Simulation summary

When an Al(Ge) center (next to 6 Cu and 3 Rh) in CuRhGe (P-62m) (1-in-9 replacement) is calculated with AM05 (remark: doubtful: it includes the strain energy of another functional's geometry), the ΔE_sub is -0.4 eV.